Computed values

At the r2SCAN level, Rb3Pu(PO4)2 (C2/m) shows an electron DOS mass m_de of 13 m_0, a conduction band effective density of states N_c at room temperature of 1.2e+21 cm⁻³, an energy of the next same-spin conduction band above the lowest conduction band of 0.00 eV, a ΔE from CBM to opposite-spin CBM of 1.42 eV, a hole DOS effective mass of 24 m_0 and a N_v at room temperature of 2.9e+21 cm⁻³.
At the r²SCAN+rVV10 level, C11H9F2N5OS (P-1) shows an electron DOS mass m_de of 7.6 m_0, a conduction band effective density of states N_c at room temperature of 5.3e+20 cm⁻³, a splitting between the lowest and second-lowest conduction bands of 0.01 eV, an effective mass (holes) of 20 m_0, a hole DOS effective mass of 14 m_0 and a N_v at room temperature of 1.3e+21 cm⁻³.
At the r²SCAN+U level, manganese scandium oxide (MnScO3) (P21/c) shows an electron DOS mass m_de of 3.9 m_0, a conduction band effective density of states N_c at room temperature of 1.9e+20 cm⁻³, an energy of the next same-spin conduction band above the lowest conduction band of 0.00 eV, a ΔE from CBM to opposite-spin CBM of 1.66 eV, an effective mass (holes) of 5.3 m_0 and a hole DOS effective mass of 7.2 m_0.
According to r²SCAN+U, indium vanadium oxide (In2V2O7) (Cm) has an electron DOS mass m_de of 1.4 m_0, a conduction band effective density of states N_c at room temperature of 4.1e+19 cm⁻³, an energy of the next same-spin conduction band above the lowest conduction band of 0.14 eV, a ΔE from CBM to opposite-spin CBM of 0.90 eV, an effective mass (holes) of 2.1 m_0 and a hole DOS effective mass of 1.5 m_0.